Compound & Symmetry & Theory & Result \\
\hline
NaAlS2 & R-3m & a calculation of effective masses (r2SCAN on HSE06's structure, without spin-orbit coupling) & average hole effective mass 1.20 mₑ; DOS effective mass of electrons m$_{de}$ 1.02 mₑ; smallest principal value of the conduction-band effective mass tensor 0.35 mₑ; effective electron mass m$_n$* in the direction of largest mass 0.90 mₑ; splitting between the lowest and next conduction bands at the conduction band minimum 2.02 eV; valence-band DOS effective mass 6.03 mₑ \\
lithium zirconium nitride & P$\bar{3}$m1, trigonal & r2SCAN, averaged at 300 K & average hole effective mass 0.62 mₑ \\
AlSi$_3$C$_3$N & C222$_1$, orthorhombic & r2SCAN+D4, averaged at 300 K & average hole effective mass 0.77 mₑ \\
La$_2$SiO$_4$Te & Pbcm, orthorhombic & r2SCAN, averaged at 300 K & average hole effective mass 0.98 mₑ \\
CaGa2GeO6 & P21/c & r2SCAN, averaged at 300 K & average hole effective mass 4.22 mₑ \\
AgP8I & Pm & r2SCAN, averaged at 300 K & average hole effective mass 0.37 mₑ \\
LuAsO4 & I41/a & a calculation of effective masses (r2SCAN on PBE0's structure, without spin-orbit coupling) & average hole effective mass 3.47 mₑ; m$_h$* along the lightest direction 2.61 mₑ; maximum eigenvalue of the hole effective-mass tensor 10.05 mₑ; valence-band DOS effective mass 8.79 mₑ; energy separation between the highest and second-highest valence bands at the VBM k-point 0.00 eV; smallest separation ΔE$_{min}$ to the next band for near-edge hole states 0.00 eV \\
LiCuO & Cmme, orthorhombic & r2SCAN, averaged at 300 K & average hole effective mass 0.866 mₑ \\
Zr2I3Br & Pmn21 & r2SCAN+rVV10, averaged at 300 K & average hole effective mass 0.93 mₑ \\
SmMn$_3$Sb$_3$ & Cmcm, orthorhombic & r2SCAN, averaged at 300 K & average hole effective mass 0.74 mₑ \\
NaInS$_2$ & R$\bar{3}$m, rhombohedral & a calculation of effective masses (r2SCAN on HSE06's structure, without spin-orbit coupling) & average hole effective mass 0.95 mₑ; DOS effective mass of electrons m$_{de}$ 0.96 mₑ; smallest principal value of the conduction-band effective mass tensor 0.38 mₑ; effective electron mass m$_n$* in the direction of largest mass 0.64 mₑ; splitting between the lowest and next conduction bands at the conduction band minimum 2.57 eV; valence-band DOS effective mass 5.52 mₑ \\
SrCdSn$_2$O$_6$ & R3, rhombohedral & r2SCAN, averaged at 300 K & average hole effective mass 3.49 mₑ \\